Calculated properties

Ti15VS32 [R-3m, No. 166]
functional: r2SCANh
ρ: 3.16 g/cc
decomposition energy (negative if stable): 28 meV atom⁻¹

Pt7Ag4 [R-3m, No. 166]
functional: r2SCAN meta-GGA
ρ: 17.16 g/cc
decomposition energy (negative if stable): 10 meV atom⁻¹
E_coh: 4.71 eV/atom
DOS at EF: 0.73 per eV per atom

Ti2SnO6 [P4_2/mnm, No. 136]
functional: r2SCAN meta-GGA
ρ: 5.22 g/cc
decomposition energy (negative if stable): 39 meV atom⁻¹
E_coh: 6.10 eV/atom

LiCaIr4Ge4 [P4/mmm, No. 123]
functional: r2SCAN meta-GGA
ρ: 10.48 g/cc
decomposition energy (negative if stable): 34 meV atom⁻¹
E_coh: 5.32 eV/atom
DOS at EF: 0.34 per eV per atom

Zr2Ga [I4/mcm]
functional: r2SCAN meta-GGA
ρ: 6.86 g/cc
decomposition energy (negative if stable): -13 meV atom⁻¹
E_coh: 5.26 eV/atom
DOS at EF: 0.84 per eV per atom

Mg2Ga2Te5 [P-3m1, No. 164]
functional: r2SCAN+rVV10
ρ: 5.14 g/cc
decomposition energy (negative if stable): 26 meV atom⁻¹
E_coh: 3.12 eV/atom

Re3Ni7 [C2/m]
functional: r2SCAN meta-GGA
ρ: 13.70 g/cc
decomposition energy (negative if stable): 139 meV atom⁻¹
E_coh: 5.43 eV/atom
DOS at EF: 0.88 per eV per atom

Zn4Se3S [Pmm2, No. 25]
functional: r2SCAN+rVV10
ρ: 5.09 g/cc
decomposition energy (negative if stable): 6 meV atom⁻¹
E_coh: 3.10 eV/atom

Ca3GaO [Pm-3m, No. 221]
functional: r2SCAN meta-GGA
ρ: 3.15 g/cc
decomposition energy (negative if stable): 14 meV atom⁻¹
E_coh: 3.90 eV/atom
DOS at EF: 0.31 per eV per atom

HgSn4S8 [R-3m, No. 166]
functional: r2SCANh
ρ: 4.83 g/cc
decomposition energy (negative if stable): 69 meV atom⁻¹

Ti15OsSi16 [Cm]
functional: r2SCAN meta-GGA
ρ: 4.82 g/cc
decomposition energy (negative if stable): 53 meV atom⁻¹
E_coh: 5.51 eV/atom
DOS at EF: 0.50 per eV per atom

MnPd5Ge [P4/mmm, No. 123]
functional: r2SCAN meta-GGA
ρ: 10.10 g/cc
decomposition energy (negative if stable): 3 meV atom⁻¹
E_coh: 4.39 eV/atom
DOS at EF: 0.28 per eV per atom

CuHg2InSe4 [I-4, No. 82]
functional: r2SCAN+rVV10
ρ: 7.01 g/cc
E_coh: 2.76 eV/atom
DOS at EF: 0.006 per eV per atom

rock-salt BaO [Fm-3m]
functional: r2SCAN+rVV10
ρ: 6.06 g/cc
decomposition energy (negative if stable): -513 meV atom⁻¹
E_coh: 5.37 eV/atom
observed: density 5.992 g/cm³ (rock salt, 298 K, X-ray density), cohesive energy 5.15 eV per atom (from formation heats)

Pt5In2 [Cccm]
functional: r2SCAN meta-GGA
ρ: 16.75 g/cc
decomposition energy (negative if stable): 48 meV atom⁻¹
E_coh: 5.16 eV/atom
DOS at EF: 0.43 per eV per atom

Ba2Sb2O5 [Pnma, No. 62]
functional: r2SCAN meta-GGA
ρ: 5.28 g/cc
decomposition energy (negative if stable): -38 meV atom⁻¹
E_coh: 4.87 eV/atom

BaBi2 [P2_1/m, No. 11]
functional: r2SCAN+rVV10
ρ: 8.22 g/cc
decomposition energy (negative if stable): -19 meV atom⁻¹
E_coh: 3.26 eV/atom
DOS at EF: 0.12 per eV per atom

Ti3WC4 [I4/mmm]
functional: r2SCAN meta-GGA
ρ: 7.71 g/cc
decomposition energy (negative if stable): 15 meV atom⁻¹
E_coh: 7.35 eV/atom
DOS at EF: 0.27 per eV per atom

Ba2AgO3 [Cmcm, No. 63]
functional: r2SCAN meta-GGA
ρ: 6.53 g/cc
decomposition energy (negative if stable): -46 meV atom⁻¹
E_coh: 4.62 eV/atom

InAlSe3 [P61]
functional: r2SCAN+rVV10
ρ: 4.74 g/cc
decomposition energy (negative if stable): -13 meV atom⁻¹
E_coh: 3.75 eV/atom

InSb2Se3 [C2/m]
functional: r2SCAN+rVV10
ρ: 5.21 g/cc
decomposition energy (negative if stable): 140 meV atom⁻¹
E_coh: 2.99 eV/atom
DOS at EF: 0.15 per eV per atom

Ag3SnAs7 [P2_1/m, No. 11]
functional: r2SCAN meta-GGA
ρ: 6.25 g/cc
decomposition energy (negative if stable): 0 meV atom⁻¹
E_coh: 2.92 eV/atom

Co6AlGe [Fm-3m, No. 225]
functional: r2SCAN meta-GGA
ρ: 8.12 g/cc
decomposition energy (negative if stable): 114 meV atom⁻¹
E_coh: 4.53 eV/atom
DOS at EF: 0.60 per eV per atom

LBO (LBO) [Pna2_1, No. 33]
functional: r2SCAN meta-GGA
ρ: 2.48 g/cc
decomposition energy (negative if stable): -2 meV atom⁻¹
E_coh: 6.40 eV/atom
observed: density 2.47 g/cm³ (single crystal)